{"formula": "O6SiSnZn2", "sg": "R3, no. 146", "case": "+2.4% equibiaxial strain in (11-20)", "xc": "CHGNet 0.3.0+D3(BJ) (machine-learned potential)", "volume [Å³/atom]": 10.3}
{"formula": "Ba2Ge3Rh2Si3", "sg": "C2, no. 5", "case": "-2.25% axial strain in the [001] direction", "xc": "DFT (PBEsol)", "density of states within about 0.2 eV of the Fermi level [states/eV per atom]": 0.416, "energy relative to the unstrained cell [meV/atom]": 4.062, "uniaxial stress, positive in tension [GPa]": -2.885}
{"formula": "La2MgO6Zr", "sg": "C2/m, no. 12", "xc": "DFT (PBEsol)", "mean electron mass [m_e]": 2.19}
{"formula": "L12 HfPt3", "sg": "Pm-3m", "xc": "BEEF-vdW", "lowest optical phonon at the zone centre (negative if imaginary) [cm⁻¹]": 107.4}
{"formula": "AuLa2LiO2Te2", "sg": "P-4m2, no. 115", "xc": "r2SCAN+D3(BJ)", "static permittivity": 19.3}
{"formula": "CuKTe", "sg": "P6_3/mmc, no. 194", "xc": "DFT (PBEsol)", "remark": "without LO-TO splitting", "top optical phonon [cm-1]": 188}
{"formula": "MoP4TaZr2", "sg": "Pmm2, no. 25", "xc": "OFR2", "volume [Å³/atom]": 16.7}
{"formula": "AlBGa2N4", "sg": "P-42m, no. 111", "case": "(001) in-plane biaxial strain of +1.5%, no out-of-plane cell relaxation", "xc": "MS2", "energy relative to the unstrained cell [meV/atom]": 6.863, "mean in-plane stress, positive in tension [GPa]": 7.569}
{"formula": "LuO2", "sg": "C2/m, no. 12", "xc": "r2SCAN meta-GGA", "volume [Å³/atom]": 12.2}
{"formula": "Cu2HgS2Se2Si", "sg": "Fmm2, no. 42", "xc": "HISS", "computed band gap [eV]": 1.91}
{"formula": "GaNi2V", "sg": "P4/mmm, no. 123", "xc": "r2SCAN+rVV10", "density of states within about 0.2 eV of the Fermi level [states/eV per atom]": 0.908, "mean Fermi velocity [10⁵ m/s]": 3.228}
{"formula": "L12 Ni3Pt", "case": "-2% equibiaxial strain in (110)", "xc": "SCAN", "net moment [μB/atom]": 0.72, "experiment": "unstrained Ni3Pt (Cu3Au type, Pm-3m): saturation moment per atom = 0.415 μB (0 K, ordered state)"}
{"formula": "chalcopyrite As2CdGe", "xc": "GAM", "volume [Å³/atom]": 27.6}
{"formula": "Al2AsIn2P3", "sg": "R3m, no. 160", "case": "uniaxially strained by +2% along [0001], zero transverse strain", "xc": "DD-RSH-CAM", "computed band gap [eV]": 1.54}
{"formula": "BeCd3S4", "sg": "P-43m, no. 215", "case": "-0.5% equibiaxial strain in (001)", "xc": "r2SCAN meta-GGA", "density [g/cm³]": 4.466, "mean distance to the nearest neighbour [Å]": 2.296, "shortest distance from Cd to its first shell of neighbours [Å]": 2.533, "longest distance from Cd to its first shell of neighbours [Å]": 2.535, "strain normal to the (001) plane [%]": 0.645}
{"formula": "Pb2CGe", "sg": "Fmm2", "xc": "r2SCAN meta-GGA", "density [g/cm³]": 7.499, "mean distance to the nearest neighbour [Å]": 2.151, "lattice constant a [Å]": 3.218, "lattice constant b [Å]": 13.97, "lattice constant c [Å]": 9.830, "mean distance from the Pb site to its first shell of neighbours [Å]": 2.374}